Simulation summary

r2SCAN+rVV10 run on OH-covered Cu2O(100) (5.6 bridging OH per nm²), a model for native Cu oxide, reaction MoOCl4 → MoOCl3* + Cl*, lateral cell area: 1.43 nm² (remark: this method missed its lab check on barriers; a spin crossing wasn't calculated; an electron probably moves on adsorption) finished: transition-state energy relative to the adsorbed state = 0.55 eV